DFT results

formula & symmetry & case & method & result & measured \\
\hline
DyCuAl & P-62m & - & DFT (PBEsol) & lattice constant a 6.970 Å; lattice constant c 3.950 Å; density 7.583 g/cm³; mean distance to the nearest neighbour 2.707 Å; shortest distance between two atoms 2.570 Å & a = 7.015, c = 4.024 Å (ZrNiAl type) \\
B-V2O5 & C2/c & N substituting for O (site 1 of 3), 10% N & hybrid DFT (HSE06) & lattice constant a 11.87 Å; lattice constant b 4.677 Å; lattice constant c 5.388 Å; mean distance from the doped site to its 2 nearest neighbours 1.848 Å; change in volume per atom 1.447 % & - \\
Y2Co2Zn & P4/mbm & Ga substituting for Zn, 1 in 6 & DFT (r2SCAN) & lattice constant a 6.950 Å; lattice constant c 3.961 Å; mean distance from the doped site to its 4 nearest neighbours 2.866 Å; change in volume per atom 4.806 % & - \\
ordered Sr0.5Ca0.5O2 & No. 5 & substitutional La impurity at the Ca site, on 1 of 9 sublattice sites & DFT (r2SCAN) & lattice constant a 7.046 Å; lattice constant b 3.740 Å; lattice constant c 7.305 Å; mean distance from the doped site to its 8 nearest neighbours 2.483 Å; change in volume per atom 1.529 % & - \\
magnesium zinc oxide (Mg4Zn3O7) & No. 44 & substitutional N impurity at the O site (site 4 of 7), dopant: N, 14.3% & DFT (r2SCAN) & lattice constant a 3.000 Å; lattice constant b 4.184 Å; lattice constant c 21.33 Å; mean distance from the doped site to its 6 nearest neighbours 2.148 Å; change in volume per atom 0.875 % & - \\
Pd4Ni5 & I4/mmm & - & DFT (PBEsol) & lattice constant a 7.754 Å; lattice constant c 3.705 Å; density 10.72 g/cm³; mean distance to the nearest neighbour 2.492 Å; mean distance from Ni to its 12 nearest neighbours 2.572 Å & - \\
4Hb-TaSe2 & - & substitutional Si impurity at the Se site (site 1 of 2), on 1 of 24 sublattice sites & r2SCAN+rVV10 & lattice constant a 3.471 Å; lattice constant c 24.99 Å; mean distance from the doped site to its 3 nearest neighbours 2.518 Å; change in volume per atom -1.042 % & - \\
Mg2Pt3Pd2 & C2/m & - & DFT (PBEsol) & lattice constant a 8.596 Å; lattice constant b 3.986 Å; lattice constant c 6.266 Å & - \\
M'-type TaLuO4 & - & substitutional Na impurity at the Lu site, on 1 of 4 sublattice sites & DFT (r2SCAN) & lattice constant a 5.066 Å; lattice constant b 5.432 Å; lattice constant c 5.325 Å; mean distance from the doped site to its 8 nearest neighbours 2.482 Å; change in volume per atom 1.417 % & - \\
Pt2AgCuAl4 intermetallic & No. 25 & - & DFT (r2SCAN) & lattice constant a 3.853 Å; lattice constant b 3.878 Å; lattice constant c 7.907 Å & - \\
Mg6RhIn2 & P31m & - & DFT (r2SCAN) & lattice constant a 8.120 Å; lattice constant c 3.262 Å & - \\
NiAl3 & Pmmm & Ga substituting for Al (next to 10 Al and 2 Ni), 1 in 24 & DFT (r2SCAN) & lattice constant a 2.765 Å; lattice constant b 3.597 Å; lattice constant c 5.539 Å; mean distance from the doped site to its 12 nearest neighbours 2.745 Å; change in volume per atom 0.038 % & - \\